Calculated properties

HSE06 ΔSCF on r²SCAN+rVV10 geometries gives a surface Ti atom (bonded to 5 O, and to O of the adsorbate; 1.6 Å below the adsorbate-free surface's top heavy atom; Ti-O 1.69 to 2.60 Å, Ti-adsorbate O 2.02 Å) beside the adsorbed product of the step OH* + MeSO3H → O3SMe* + H2O on hydroxylated anatase TiO₂ (001) facet with 4.7 singly coordinated OH groups per nm² (coverage 0.78 per nm²) (remark: its lab check passed, but had no case like this; the real surface's full reconstruction is left out; its calibration, in a metal, may not carry over; the product may have lower forms; less sure for a transition metal in a compound) a core-level Ti 2p3/2 binding energy (from the vacuum level of the adsorbate-free surface, calibrated to one measured line) of 463.41 eV.

RPBE ΔSCF on r²SCAN+rVV10 geometries predicts that a surface Ti atom (bonded to 9 Ti, and to O, F and C of the adsorbate; level with the adsorbate-free surface's top heavy atom) beside reacted hexafluoroacetylacetone (enol) (split into C5HF4O2 (on Ti), 2 × F (on Ti) and H (on Ti)) on bare Ti(0001) (coverage 0.84 per nm²) (remark: its lab check passed, but had no case like this; other products may be lower) has a core-level Ti 2p3/2 binding energy (from the Fermi level, calibrated to one measured line) of 454.03 eV and a core-level Ti 2p3/2 binding-energy shift (relative to the substrate's own line) of 0.30 eV.

r²SCAN ΔSCF on r²SCAN+rVV10 geometries gives a surface Ti atom (bonded to 8 Si, and to F of the adsorbate; 0.2 Å above the adsorbate-free surface's top heavy atom) beside reacted CF (split into C (on Si and Ti) and F (on Ti)) on bare C54-TiSi2(001) (coverage 0.64 per nm²) (remark: its lab check passed, but had no case like this; the thin slab distorts; the surface is metastable, as it has a lower form; its calibration, in a metal, may not carry over; other products may be lower) a core-level Ti 2p3/2 binding energy (from the Fermi level, calibrated to one measured line) of 454.49 eV.

RPBE ΔSCF on r²SCAN+rVV10 geometries predicts that a surface Ti atom (bonded to 5 N, and to F of the adsorbate; level with the adsorbate-free surface's top heavy atom; one of 4 alike) beside intact adsorbed TiF4 on clean TiN(100) (coverage 0.86 per nm²) (remark: its lab check passed, but had no case like this; its calibration, in a metal, may not carry over) has a core-level Ti 2p3/2 binding energy (from the Fermi level, calibrated to one measured line) of 454.91 eV.